Formula, Symmetry, Theory, Colour CIELAB (L*), Colour CIELAB (a*), Colour CIELAB (b*), Colour CIELAB (C*)
NiTaCsS3, P2_1/m, DFT (r2SCAN), 60, -4, 3, 5
LaPdZn4, Pmma, DFT (r2SCAN), 82, -1, 4, 4
Zn5Pt, P-62m, DFT (r2SCAN), 79, 4, -4, 5
AlGa5, Cmmm, DFT (r2SCAN), 97, 0.00, 0.00, 0.00
Ba4Pt3Zn, Pmm2, DFT (r2SCAN), 72, 0.00, 0.00, 0.00
Zn2PdLa8, C2/m, DFT (r2SCAN), 86, -2, 4, 4
ZnWTi2, P4/mmm, DFT (r2SCAN), 77, 2, -4, 5
SrCu2Zn9, I41/amd, DFT (r2SCAN), 86, -2, -1, 2
RhMgSr, P-62m, DFT (r2SCAN), 78, 2, -2, 3
Ni4Sc5Y, P4/mmm, DFT (r2SCAN), 70, 5, 5, 7
Zr12CuAl3, P4/mmm, DFT (r2SCAN), 80, 1, 1, 1
Ca5Ag4Ga, P4/mmm, DFT (r2SCAN), 82, 3, 9, 9
Ga2Zn2ZrSc, P-3m1, DFT (r2SCAN), 75, -1, 5, 5
HfGe, P6_3/mmc, DFT (r2SCAN), 74, 0.00, 2, 2
AuV3, Cmmm, DFT (r2SCAN), 80, 2, 2, 2
In2AgY3, P4/mmm, DFT (r2SCAN), 80, 0.00, -1, 1
SrPd2P, Pnma, DFT (r2SCAN), 71, 3, -1, 3
Ca2ScNi3As4, P-4m2, DFT (r2SCAN), 68, 0.00, 0.00, 0.00
Zr3Ru4Zn, R-3m, DFT (r2SCAN), 76, 0.00, -2, 2
BaMg2Ag, Cmcm, DFT (r2SCAN), 83, -4, -8, 9
HfTaCu, P4/nmm, DFT (r2SCAN), 77, -1, -2, 2
Ag3Cu8Y, R3m, DFT (r2SCAN), 81, 3, 2, 3
PtIrCa, Imma, DFT (r2SCAN), 84, 4, 0.00, 4
Ba2Pt4ZnGa3, P-4m2, DFT (r2SCAN), 80, 0.00, 12, 12